Computed values

Nb$_{4}$MoGe$_{3}$ (niobium molybdenum germanide) in #140, (101) surface plane, 9.0 Å film by HSE => calculated energy band gap 0.00 eV
GaCuOS(001) surface in #14, 8.8 Å film by r²SCAN => calculated energy band gap 1.59 eV